DFT results

At the HSE06 level, vanadium substituting for Ti in anatase titanium(IV) oxide (space group No. 141) (charge -1, spin 1, about C2v symmetry, nucleus: V with 6 O at 1.93 to 2.07 Å, part of the defect and with the most spin) (remark: transition-metal guests' couplings missed their lab check; the orbital term is left out, and may be large) shows a ⁵¹V HFC tensor eigenvalue with the smallest absolute value of -26.8 MHz, an intermediate-magnitude principal value of the ⁵¹V hyperfine tensor of -184 MHz, a largest-magnitude principal value of the ⁵¹V hyperfine tensor of -191 MHz and a core spin-polarization contribution to A_iso(⁵¹V) of -231 MHz.